First-principles data

molecule of O2 occupying an interstice in an amorphous oxide of In and Zn in the atomic ratio 1:1, at a site beside a void where it rests at charge 0 as a triplet O2 molecule, with O bonded to Zn at 2.30 Å, In at 2.46 Å, and O bonded to Zn at 2.47 Å, Fermi level at the conduction band minimum, against O2 gas by DD-PBE0 (remark: a learned potential made the glass; not checked against measurements, and a related check on crystals missed; without dispersion; one site in one model; includes a lasting rearrangement of the glass) => formation energy (charge -2) -0.08 eV
N on O's site in amorphous Ga-Zn oxide (Ga:Zn = 1:2), at an O site originally bonded to Ga at 1.89 Å, Ga at 1.95 Å, Zn at 2.09 Å, Zn at 2.15 Å, Fermi level at the conduction band minimum, against ½N2 and ½O2 by DFT (r2SCAN) (remark: a learned potential made the glass; not checked against measurements, and a related check on crystals missed; one site in one model; may include the glass's own relaxation) => formation energy (charge +1) 4.61 eV, formation energy (charge -1) 3.35 eV
Si on Hf's site near the interface of monoclinic HfO2(001) on amorphous SiO2, 0.4 Å into the monoclinic HfO2 from interface 2, at a site bonded to 7 O, Fermi level at the VBM of monoclinic HfO2, against Si and hcp Hf by HISS (remark: one site in one model; includes a wider rearrangement of the stack; a hybrid's energy for a metal is a doubtful reference; not checked against measurements) => formation energy (charge +1) 1.45 eV, formation energy (charge -1) 9.09 eV
interstitial O in amorphous In-Ga-Zn oxide (In:Ga:Zn = 4:2:3), at a site where it rests at charge 0 as a peroxide ion, with O bonded to Zn at 1.91 Å, In at 2.18 Å, and O bonded to In at 2.22 Å, In at 2.28 Å, In at 2.31 Å, Fermi level at the conduction band minimum, against ½O2 by hybrid DFT (HSE06) (remark: a learned potential made the glass; not checked against measurements, and a related check on crystals missed; a single hole may be bound too weakly; one site in one model; a lower form of another sort isn't counted) => formation energy (charge -1) 0.29 eV